Simulation summary

Compound & Space group & Method & Remark & Heat of formation [eV atom⁻¹] \\
\hline
tetragonal ReW₂Ta₂ & I4mm & MS-B86bl & doubtful: it includes the strain energy of another functional's geometry & -0.18 \\